step 1,3-cyclohexadiene* → cyclo[CH₂CHCHCHCHCH]* + H* on Rh(111) bearing a precoverage of 3.0 CH₂CHCH₂ per nm², 1.01 nm² cell, chd: 1,3-cyclohexadiene; harmonic transition-state theory on RPBE//rev-vdW-DF2 (remark: the layer rearranges into a higher form than its reference, and a lower one may exist; the barrier may be too high, as the path starts above the reactants' lowest state; may be too fast, as any rise to the separated fragments isn't counted; the reactant is unbound in this method, so this means little); log10 of the forward rate constant in s⁻¹ (200 °C) 8.6; log10 of the forward rate constant in s⁻¹ (300 °C) 9.5; log10 of the forward rate constant in s⁻¹ (400 °C) 10.0
hydroxylated monoclinic HfO2(001), with 7.6 bridging OH per nm², reaction O-H* + O-SiCl3* → (O)2SiCl2* + HCl (later ligand exchange; following O-H* + SiCl4 → O-SiCl3* + HCl; the grafted Si is bonded to two O and one OH of the surface), 1.06 nm² cell; transition-state theory on RPBE//r2SCAN+rVV10 (remark: r2SCAN+rVV10 missed its lab check on barriers; the forward barrier counts from a state in which a bond has already changed; the products lie above the transition state); log10 of the rate constant of crossing the barrier in s⁻¹ (from an intermediate, 100 °C) 3.3; log10 of the rate constant of crossing the barrier in s⁻¹ (from an intermediate, 200 °C) 5.4; log10 of the rate constant of crossing the barrier in s⁻¹ (from an intermediate, 300 °C) 6.7; log10 of the rate constant of crossing the barrier in s⁻¹ (from an intermediate, 400 °C) 7.7
aqueous [Sc(SO4)2(H2O)4]⁻, pentagonal bipyramidal, singlet, ligand bound by 3 sulfuryl O; ligand, in any protonation state: sulfate; B3LYP-D4/C-PCM with no outer waters; shortest bond length from Sc to the ligand's sulfuryl O 2.048 Å; longest bond length from Sc to the ligand's sulfuryl O 2.168 Å; shortest bond length from Sc to water 2.193 Å; longest bond length from Sc to water 2.257 Å
Co(CO)₃(NO) on Si-terminated CoSi₂(111) with 5.4 preadsorbed CH₃ per nm², 1.12 nm² cell; optB88-vdW//rev-vdW-DF2 (remark: the same calculation in rev-vdW-DF2 missed its lab check on clean surfaces; the surface itself rearranges); adsorption energy (negative if bound) -1.13 eV
freestanding Hf₀.₅Zr₀.₅O₂ membrane with (1̄11) faces and 6 cation layers, derived from the monoclinic P21/c polymorph, Hf and Zr in alternate planes, bare, doped with 1 Be for Hf and 1 O vacancy per 44 Å² cell, dopants in the second cation layer; one-shot HSE06 on r2SCAN+rVV10 orbitals and geometries (remark: the same calculation in r2SCAN+rVV10 missed its lab check; includes a move of the O vacancy to the surface); segregation energy from the film's middle (negative if favorable) -0.476 eV per Be
reaction Cu(Cp)* + O* → Cu(cyclo[CCHCHCHCH])* + OH* on Cu(111); harmonic transition-state theory on r2SCAN+rVV10//rev-vdW-DF2 (remark: the same calculation in rev-vdW-DF2 missed its lab check on barriers; an adsorbate's ring lies on the surface, and has nearly left its metal); log10 of the backward rate constant in s⁻¹ (300 °C, per site at unit coverages) 4.6
Ga-Zn-O in the amorphous phase (Ga:Zn at. ratio 1:1), O atom (bonded to 2 Ga and 1 Zn; 3.41 Å from the defect) at interstitial H (charge +1; as a hydroxyl; nearest metals Ga at 2.4 Å, Zn at 2.6 Å, Zn at 2.9 Å, Ga at 3.2 Å and Zn at 3.2 Å); LAK on r2SCAN geometries (remark: such values missed their lab check; a learned potential made the glass; includes a lasting rearrangement of the glass); quadrupole coupling C_Q of ¹⁷O 5.03 MHz
a-In–Ga–Zn–O with cation ratio In:Ga:Zn = 2:3:1, In atom (bonded to 5 O; 3.92 Å from the defect) at an O vacancy holding one H (charge -1; as H on metal; the missing O was bonded to 2 In, 1 Ga and 1 Zn; nearest metals In at 1.7 Å, Zn at 2.2 Å, Ga at 2.3 Å, In at 3.1 Å and Ga at 3.4 Å); LAK on r2SCAN geometries (remark: such values missed their lab check, which had only other elements; a learned potential made the glass; it may ionize in a larger cell; metals trap two of the electrons, and in HSE06 such forms are almost never as stable as charge +1); quadrupole coupling C_Q of ¹¹⁵In 178 MHz
cubic InAl₃P₄ (P4̄3m, no. 215), point defect Wᵢ, an ordered alloy; HSE; distance from the W atom to its nearest neighbour, P (charge +3) 2.63 Å; distance from the W atom to its nearest neighbour, Al (charge +2) 2.57 Å; distance from the W atom to its nearest neighbour, Al (charge +1) 2.55 Å; distance from the W atom to its nearest neighbour, Al (charge 0) 2.54 Å
(0001) face of β-Si₃N₄ bearing 6.0 NH₂ and 6.0 NH per 100 Å², reaction N-SiBr3* + NH3 → N-SiBr2(NH2)* + HBr (co-reactant's ligand exchange; following N-H* + SiBr4 → N-SiBr3* + HBr; the grafted Si is bonded to one NH of the surface), 1.50 nm² cell; HSE06-D3(BJ)//r2SCAN+rVV10 with a CCSD(T) cluster correction (remark: not checked against measurements); adsorption energy before reaction (negative if bound) -0.33 eV; reaction energy (from the separated reactants to the separated products) 0.26 eV; reaction energy (from the separated reactants to the adsorbed products, before desorption) -0.07 eV; desorption energy of the gaseous product 0.34 eV
CH3OH adsorbed on Ru(0001) precovered with 1.9 chd per nm², 1.59 nm² cell, chd: 1,3-cyclohexadiene; optB88-vdW//rev-vdW-DF2 (remark: the same calculation in rev-vdW-DF2 missed its lab check on clean surfaces; the clean surface's cell may differ in width); change in adsorption energy from the clean surface (positive if weaker) 0.04 eV
In-Zn-O in the amorphous phase (In:Zn at. ratio 2:1), O atom (bonded to 3 In and 1 Zn; to 3 In without the defect; 2.37 Å from the defect) at an O vacancy holding one H (charge +1; as H on metal; the missing O was bonded to 2 In and 1 Zn; nearest metals Zn at 1.8 Å, In at 2.1 Å, In at 2.6 Å, In at 3.7 Å and Zn at 3.8 Å); r²SCAN (remark: such values missed their lab check; a learned potential made the glass; includes a lasting rearrangement of the glass; the sign means little, as η is near 1); quadrupole coupling C_Q of ¹⁷O -4.00 MHz; field-gradient asymmetry η 0.93
3C-SiC, point defect Au_Si, 3C polytype, charge -1, spin 1, about C3v symmetry, nucleus: Au with 4 C at 2.11 to 2.14 Å, part of the defect and with the most spin; HSE (remark: transition-metal guests' couplings missed their lab check; the ground state is unsure; the orbital term is left out, and may be large); principal ¹⁹⁷Au hyperfine value (smallest in size) -56.3 MHz; principal ¹⁹⁷Au hyperfine value (middle in size) -56.3 MHz; principal ¹⁹⁷Au hyperfine value (largest in size) -89.0 MHz; core-polarization part of the isotropic ¹⁹⁷Au hyperfine coupling -19.6 MHz
OH/H-terminated Si(100)-(2×1) (one of each per dimer, all OH on the same side of the dimer row), band of the N-C stretch of CH3 bonded to N (mixed with the N-C stretch of CH2 bonded to C and N; C-C stretch of CH3 bonded to C; the higher in wavenumber of 2 such; one mode per cell) at the reacting site after the step O-H* + Hf(NEtMe)4 → O-Hf(NEtMe)3* + HNEtMe, 1.2 nm² cell; GGA-PBEsol (remark: not checked against measurements; the product may have lower forms); infrared intensity (per cell, field normal to the surface) 11 km/mol
hydroxylated monoclinic ZrO2(-111), with 4.5 bridging OH per nm², surface Zr atom (bonded to 6 O, and to F of the adsorbate; 1.6 Å below the adsorbate-free surface's top heavy atom) beside intact adsorbed BF3, coverage 0.75 per nm²; r2SCAN ΔSCF on r2SCAN+rVV10 geometries (remark: its lab check passed, but had no case like this; its calibration, in a metal, may not carry over; a bond of the surface opens; less sure for a transition metal in a compound); core-level Zr 3d5/2 binding energy (from the vacuum level of the adsorbate-free surface, calibrated to one measured line) 186.36 eV
interstitial hydrogen near the interfaces of SiO₂ with the two polar faces of 4H-SiC (model 3), 3.1 Å into the amorphous SiO2 from interface 1, the Si face, (0001), of 4H-SiC against SiO2, bonded to 1 O at charge +1, bonded to 1 Si at charge -1, Fermi level at the VBM of 4H-SiC, against H2 molecules; r²SCAN (remark: one site in one model; not checked against measurements); formation energy (charge -1) 2.88 eV
the reaction Al(N(CH3)2)2(iPr-amd)* → Al(N(CH3)2)2* + iPr-amd* on Al/Cu-terminated η2-CuAl(001) (axes b < c < a), iPr-amd: N,N'-diisopropylacetamidinate; harmonic transition-state theory on r2SCAN+rVV10//rev-vdW-DF2 (remark: the same calculation in rev-vdW-DF2 missed its lab check on barriers; DFT didn't follow the whole path); log10 of the forward rate constant in s⁻¹ (200 °C) -3.3; log10 of the forward rate constant in s⁻¹ (300 °C) -0.7; log10 of the forward rate constant in s⁻¹ (400 °C) 1.2; log10 of the backward rate constant in s⁻¹ (300 °C, per site at unit coverages) -7.0; log10 of the reaction probability per collision from the gas (300 °C) 0.0
Pd(111) surface carrying 11.4 adsorbed bromine atoms per nm², with no termination before adsorption, reaction HBr(g) → Br(surface) + 1/2 H2(g), 0.79 nm² cell; rev-vdW-DF2//r2SCAN+rVV10 (remark: r2SCAN+rVV10 missed its lab check; a rebuilt layer, which a real surface needn't reach; its electronic state is in doubt; r2SCAN+rVV10's magnetism here may be an artefact); mean reaction energy (from zero up to this coverage) -0.70 eV
rutile TiO₂, Hᵢ-Mg_Ti associate, charge 0, spin 1/2, about C1 symmetry; PBEsol on HSE06 geometries (remark: this charge is never the stable one); net spin on all the H atoms 0.00 electrons; net spin on all the Mg atoms 0.00 electrons; net spin on all the O atoms 1.09 electrons; net spin on all the Ti atoms -0.09 electrons
a-In–Ga–Zn–O with cation ratio In:Ga:Zn = 1:2:1, In atom (bonded to 5 O; 3.99 Å from the defect) at an O vacancy (charge 0; the missing O was bonded to 1 In, 1 Ga and 1 Zn; nearest metals Ga at 1.7 Å, In at 1.8 Å, Zn at 1.9 Å, Ga at 3.7 Å and In at 4.0 Å); r²SCAN (remark: such values missed their lab check, which had only other elements; a learned potential made the glass); quadrupole coupling C_Q of ¹¹⁵In -243 MHz; field-gradient asymmetry η 0.80
cubic NiAl (Pm3̄m, no. 221), point defect Iᵢ, most stable site, I takes a site of Al and pushes that atom out, I next to 9 Ni and 6 Al, one Al atom moved from its own site to a site of Ni, host Ni displaced off the lattice sites; r²SCAN; shortest I-Ni distance 2.58 Å; shortest I-Al distance 2.89 Å; distance of I from the nearest ideal Al site (a vacated one) 0.07 Å; distance of I from the nearest vacated Ni site 2.4 Å
hydroxylated (010) surface of β-Ga₂O₃ with OH densities of 5.8 nm⁻² (terminal) and 5.8 nm⁻² (bridging), surface Ga atom (bonded to 5 O, and to O of the adsorbate; 1.8 Å below the adsorbate-free surface's top heavy atom) beside reacted acetylacetone (enol) (split into C5H7O2 (on Ga) and H (on O)), coverage 0.73 per nm²; PBEsol ΔSCF on r2SCAN+rVV10 geometries (remark: its lab check passed, but had no case like this; its calibration, in a metal, may not carry over; other products may be lower); core-level Ga 2p3/2 binding energy (from the vacuum level of the adsorbate-free surface, calibrated to one measured line) 1122.13 eV
Ga-Zn-O in the amorphous phase (Ga:Zn at. ratio 1:5), 12 non-hydroxyl O atoms (those within 4 Å of the defect) at interstitial H (charge +1; as a hydroxyl; nearest metals Zn at 2.3 Å, Zn at 2.5 Å, Zn at 2.5 Å, Zn at 2.6 Å and Zn at 2.7 Å); r²SCAN (remark: not checked against measurements; a learned potential made the glass; without the cell's charged background, about 0.2 eV higher per unit of positive charge); mean initial-state O 1s binding-energy shift (relative to the same atoms without the defect) 0.14 eV
Si2H6 adsorbed on a free monolayer of WS2, coverage 0.72 per nm², intact; ωB97M-V//r2SCAN+rVV10 (remark: not checked against measurements); adsorption energy (negative if bound) -0.38 eV
H₂O₂* dissociation to OOH* + H* on CH₂CHCH₂/Ir(111) with 2.9 CH₂CHCH₂ species/nm², 1.03 nm² cell; harmonic transition-state theory on RPBE//rev-vdW-DF2 (remark: an adsorbed state may be short-lived); log10 of the backward rate constant in s⁻¹ (300 °C, per site at unit coverages) 6.3
clean Al(111) surface, band of the antisymmetric Al-O stretch of O bonded to three Al (mixed with the Al-O stretch of O bonded to Al and Mo; the higher in wavenumber of 2 such; one mode per cell) at the reacting site after the step MoO2Cl2 → MoOCl2* + O*, 1.1 nm² cell; r2SCAN+rVV10 (remark: such values missed their lab check in r2SCAN+rVV10; the product may have lower forms); harmonic wavenumber 626 cm-1
hydroxylated α-cristobalite SiO₂(101) with 4.9 single silanols per nm², reaction O-Cr(acac)2* + H2O → O-Cr(OH)(acac)* + Hacac (co-reactant's ligand exchange; following O-H* + Cr(acac)3 → O-Cr(acac)2* + Hacac; the grafted Cr is bonded to one O and one OH of the surface), 1.63 nm² cell; r2SCAN+rVV10 (remark: the saddle may be that of another motion); Cr-O distance at the transition state (a bond that the reaction breaks, longer of two) 2.09 Å; lower bound on the transition state's imaginary frequency 151 cm-1
Al(CH₃CH(CH₂)CH₃)2(Me-amd)/RuAl(110) (Al/Ru-terminated), Me-amd: N,N'-dimethylacetamidinate; RPBE//rev-vdW-DF2 (remark: the same calculation in rev-vdW-DF2 missed its lab check); adsorption energy (negative if bound) 0.33 eV; formation energy (against Al(s), CH4(g), NH3(g) and H2(g)) 11.16 eV
amorphous SiOCN with 11% H (modelled as Si40O40N18C10H14), reaction Si-N + CH3OH → Si-OCH3 + H-N of one molecule with one Si-N bond, at one 1.72 Å bond picked for a low transition state, with the attacked Si bonded to 1 O and 3 N, and the leaving N to 1 H and 2 Si at angles of 116° and 116° to the bond; rev-vdW-DF2 on r2SCAN+rVV10 geometries (remark: the same calculation in r2SCAN+rVV10 missed its lab check on reaction energies; the glass is a bond-switching model; the attacked bond doesn't fully break); reaction energy (from the free gas and the empty glass, negative if favourable) -0.65 eV
aqueous cleavage of the Si-H bond of Si-H on the dimer of a nine-atom cage cut from Si(100) and capped with H (a cluster model of silicon) by OH⁻ with N(CH3)4⁺, 3 further explicit waters, etchant at 1 mol/L, its parts already together, associative path; ωB97M-V/C-PCM//B3LYP-D4 (remark: this method missed its lab check; the change with temperature is unreliable); log10 of the Eyring rate per bond in s⁻¹ (80 °C, 1 mol/L of preassociated etchant) 2.7
Zn_Si defect near the interface between amorphous SiO₂ and the amorphous InGaZnO₄ beneath it, 2.1 Å into the amorphous SiO2 from interface 2, at a site bonded to 4 O; HISS (remark: one site in one model; a metastable level in HSE06; includes a wider rearrangement of the stack; not converged with the cell's size; the same calculation in HSE06 missed its lab check); transition level above valence band of amorphous InGaZnO4 (-1/-2) 2.28 eV
loss of one I atom from adsorbed SiI₃OCH₃ to the surface, forming SiI₂OCH₃* and I*, on Si-terminated NbSi₂(101̄2); harmonic transition-state theory on r2SCAN+rVV10//rev-vdW-DF2 (remark: the same calculation in rev-vdW-DF2 missed its lab check on barriers; further bonds break past the saddle); log10 of the forward rate constant in s⁻¹ (200 °C) 11.0; log10 of the forward rate constant in s⁻¹ (300 °C) 11.4; log10 of the forward rate constant in s⁻¹ (400 °C) 11.7; log10 of the backward rate constant in s⁻¹ (300 °C, per site at unit coverages) -3.8; log10 of the reaction probability per collision from the gas (300 °C) -0.3